Simulation summary

formula & space group & theory & result \\
\hline
La₄CuTe₃ & No. 13 & r2SCAN+rVV10 & nearest neighbours (La–Cu) 2.99 Å; nearest neighbours (La–Te) 3.18 Å \\
Ca₃Sn₁₃ & No. 38 & r²SCAN & nearest neighbours (Sn–Sn) 3.01 Å; nearest neighbours (Ca–Sn) 3.35 Å \\